{"compound": "VMoMn4", "space_group": "F-43m", "system": "Co substituting for Mn, 1 in 16", "method": "HSE06", "remark": "doubtful: it includes the strain energy of another functional's geometry", "substitution energy [eV]": -0.82}
{"compound": "NiAl3", "space_group": "Pnma", "system": "Mn substituting for Ni, 1 in 8", "method": "HSE06", "substitution energy [eV]": 3.02}
{"compound": "Nb2C", "space_group": "P-3m1", "system": "niobium-site yttrium, 1 out of 18", "method": "LDA", "remark": "doubtful: it includes the strain energy of another functional's geometry", "substitution energy [eV]": 1.29}
{"compound": "Mo2Sb3", "space_group": "C2/m", "system": "antimony-site cadmium (site 3 of 3), 1 out of 18", "method": "r2SCAN+rVV10", "remark": "doubtful: it includes the strain energy of another functional's geometry", "substitution energy [eV]": 0.94}